DFT results

At the MACE-MPA-0 (machine-learned potential) level, NScZr3 (Pm-3m) shows a lowest optical phonon at the zone centre (negative if imaginary) of 133.4 cm⁻¹.

At the DFT (PBEsol) level, CdPb3S2Se2 (R3m) shows a lowest optical phonon at the zone centre (negative if imaginary) of 40.62 cm⁻¹, a mean lattice thermal conductivity at 300 K of 0.921 W/(m K), a lattice thermal conductivity along the c axis at 300 K of 0.979 W/(m K) and a mean lattice thermal conductivity at 300 K with a single isotope of each element of 0.921 W/(m K).

At the r2SCAN meta-GGA level, Al4NPAs2 (P-42m) (+2% biaxial strain in the (001) plane, other dimensions held) shows a lowest optical phonon at the zone centre (negative if imaginary) of 123.7 cm⁻¹.

At the PET-OMAD-S (machine-learned potential) level, HfP2V3 (I4mm) (biaxially strained by +0.75% in the (110) plane) shows a lowest optical phonon at the zone centre (negative if imaginary) of 122.5 cm⁻¹.

At the r2SCAN+D3(BJ) level, FH3K2Mg (Immm) shows a lowest optical phonon at the zone centre (negative if imaginary) of 116.7 cm⁻¹, a mean electronic relative permittivity of 2.635 and a long-wavelength refractive index (mean over directions) of 1.623.

At the PET-MAD-S 1.6 (machine-learned potential) level, HfPb (Cmcm) shows a lowest optical phonon at the zone centre (negative if imaginary) of 38.18 cm⁻¹.

At the r2SCAN meta-GGA level, L12 Co3Ti (Pm-3m) (biaxially strained by +0.75% in the (001) plane) (remark: doubtful) shows a lowest optical phonon at the zone centre (negative if imaginary) of 182.0 cm⁻¹.

At the DFT (PBEsol) level, Ti2Cu3 (C2/m) (on the lattice of Ti2Pd3) shows a lowest optical phonon at the zone centre (negative if imaginary) of 105.6 cm⁻¹.